{"formula": "MnCaBaF6", "sg": "#41", "xc": "r2SCAN meta-GGA", "largest spin moment on one atom [μB]": 4.610}
{"formula": "NiCdCl4", "sg": "#12", "case": "under uniaxial strain of +2.4% in the [010] direction", "xc": "rVV10", "largest spin moment on one atom [μB]": 1.496, "energy relative to the unstrained cell [meV/atom]": 2.321, "uniaxial stress, positive in tension [GPa]": 1.356}
{"formula": "La16Fe4Al9", "sg": "Amm2", "xc": "DFT (PBE)", "largest spin moment on one atom [μB]": 2.300}
{"formula": "FeLuLa2O6", "sg": "#123", "case": "at 5 GPa", "xc": "HSE06 hybrid DFT", "largest spin moment on one atom [μB]": 2.513}